crystal & case & functional & remark & result \\
\hline
amorphous HfO2 with 6.7 OH per nm² & C atom (bonded to 2 H, C and Al; one of 3 alike) of intact adsorbed AlEt3, coverage 0.84 per nm² & r²SCAN on r²SCAN+rVV10 geometries & one small patch, and a learned potential made the glass & initial-state Bader charge of C (no core hole) -0.61 e; Bader charge of C with the core hole (hole charge included) -1.29 e; increase in the adsorbate's Bader electron population with the core hole (an overestimate of the charge transfer) 0.09; CLS_max − CLS_min for C 1s over like atoms (initial state) 0.09 eV \\
W_Rh in RhSi(011) (structure type MnP, Si termination, depth 3.3 Å) & crystal axes b, a, c in order of increasing length & BEEF-vdW on rescaled rev-vdW-DF2 geometries & the same calculation in rev-vdW-DF2 missed its lab check on pure metals & formation energy of substitutional W on the Rh site (referenced to the elemental solids) 2.37 eV \\
gas-phase reaction Mo((CH3)3CN)2Cl2 → Mo((CH3)3CN)2Cl + Cl & - & PBE0-D3(BJ) & not checked against measurements & ΔHr(T = 298 K) 409.8 kJ mol⁻¹; ΔrS at 298 K, 1 bar 151 J/(mol K) \\
N(CH3)2 on CoAl(110) with mixed Al/Co termination & 0.91 nm² of surface per periodic cell & rev-vdW-DF2 & not checked against measurements; a forced packing, past saturation & coverage-dependent average formation energy per adsorbate, θ = 6.6 nm⁻², relative to CH4, NH3 and H2 in the gas phase 2.31 eV \\
HfSiO4-covered Si(001) & Si atom (bonded to 2 O at 1.62 to 1.68 Å and 2 Si at 2.37 to 2.40 Å; 0.4 Å into the Si from the interface) in a stack & HSE06 ΔSCF & atoms' shifts narrowly missed their lab check; one small model of the interface; the frozen core made Si's shifts 12% too large in test molecules & EB − ⟨EB⟩ for Si 2p (average taken inside the Si layer) 1.64 eV \\
O adatom on free-standing phosphorene & - & HSE06 hybrid DFT & such sites, shapes and spins missed their lab check & spin magnetic moment per supercell, charge state 0 0.0 Bohr magnetons; minimum O–P distance for defect charge 0 1.48 Å; height of the O atom above the outermost atomic plane (q = 0) 1.06 Å; net atomic charge of O from Bader analysis, charge state 0 -1.45 e \\
NiSi2 & (335) slab, CaF2 type, unreconstructed, vicinal of (111), intact Si-Ni-Si terrace layer, 2nd lowest-energy edge (PBEsol, midpoint μ), min. CN = 5 at Si, ΔN_Si = +1 per period vs. bulk + terraces & DFT (PBEsol) & not checked against measurements & workfunction 4.65 eV \\
SiCl4 adsorbed on the (010) surface of NiSi with mixed Ni/Si termination (lattice parameters b < a < c) & - & r²SCAN+rVV10//rev-vdW-DF2 & the same calculation in rev-vdW-DF2 missed its lab check on binding energies & harmonic-oscillator adsorption free energy at 10 Pa, 200 °C 0.71 eV; harmonic-oscillator adsorption free energy at 10 Pa, 300 °C 0.94 eV; harmonic-oscillator adsorption free energy at 10 Pa, 400 °C 1.17 eV \\
gas-phase dissociative electron attachment e⁻ + AlMe2(GeH3) → AlMe2⁻ + GeH3 & - & r²SCAN-D4//ωB97X-D3(BJ) & not checked against measurements & thermodynamic threshold energy at 0 K 2.11 eV \\
adsorbed CHCHCHCHC on Ru(10-11) & - & rev-vdW-DF2 & this method missed its lab check & ΔE_form (ref. CH4(g) and H2(g)) 3.19 eV \\
electron-induced dipolar dissociation of gaseous Sc(SH)2 into Sc(SH)⁺ and SH⁻ & - & CCSD(T)//ωB97X-D3(BJ) & not checked against measurements & thermodynamic threshold energy at 0 K 8.09 eV \\
the gas-phase dissociation ZrCl3(O2CH) → ZrCl2(O2CH) + Cl & - & ωB97M-V//ωB97X-D3(BJ) & not checked against measurements & bond dissociation energy D_0 4.65 eV \\